{"formula": "AgPd2F5", "sg": "C2/m, #12", "xc": "r²SCAN", "Néel temperature T_N [K]": 29, "MFA critical temperature T_c [K]": 45, "Θ_CW [K]": 28, "magnon bandwidth [meV]": 21, "fastest spin-wave speed [km/s]": 2.9, "lowest magnon propagation speed [km/s]": 1.2}
{"formula": "Ba2BiIrO6", "sg": "P-1, #2", "xc": "r²SCAN", "Néel temperature T_N [K]": 46, "MFA critical temperature T_c [K]": 66, "Θ_CW [K]": 44, "magnon bandwidth [meV]": 29, "fastest spin-wave speed [km/s]": 5.8, "lowest magnon propagation speed [km/s]": 1.9}